Within PBEsol, SrCa2PdAl3Ge2 (Amm2) is found to have a volume per atom of 20.8 Å³/atom.
The (100) facet of K2NaNbSe4 (I-42m) (4.0 Å film) was studied in PBEsol+DMFT, where its largest persistent d-electron local moment in the paramagnet equals 0.041 μB and its max. instantaneous d moment equals 1.661 μB.
Ba2TiMoO6 (I4/mmm) was studied in PBEsol+DMFT, where its largest persistent d-electron local moment in the paramagnet equals 1.374 μB and its max. instantaneous d moment equals 2.008 μB.
Rb2MoCl4Br2 (I4/mmm) was studied in HISS, where its largest local spin magnetic moment μ_spin equals 1.551 μB.
The (100) facet of Zn3Sb2 (P-1) (4.2 Å film) was studied in HSE06, where its ionization potential equals 4.66 eV.
The (100) facet of SrPdAgSi2 (I-4m2) (4.3 Å film) was studied in vdW-DF3-opt2, where its WF equals 3.63 eV.
Zr5NbC5 (C2/m) was studied in PBEsol, where its volume per atom equals 13.5 Å³/atom.
The (100) surface of Pt5Cu2Ga (Pbam) (5.4 Å film) was studied in HSE06 (remark: doubtful: it includes the strain energy of another functional's geometry), where its surface energy equals 1.94 J m-2.
SrSnF6 (R-3) was studied in HSE06, where its theoretical largest Eg near the Fermi energy equals 8.091 eV and its theoretical HOMO-LUMO gap equals 8.091 eV.
Within mBEEF, CsRbOsO4 (I-4) is found to have a CBM effective mass of 3.61 mₑ.
As measured, SrO (Fm-3m) has a band gap of 5.8 eV. Within DD-PBE0, rock salt SrO is found to have a theoretical largest Eg near the Fermi energy of 5.549 eV and a theoretical HOMO-LUMO gap of 5.549 eV.
Co2Al5 (P63/mmc) was studied in HSEsol, where its mean density of states in a window of roughly ±0.4 eV centred on EF equals 0.148 states/eV per atom.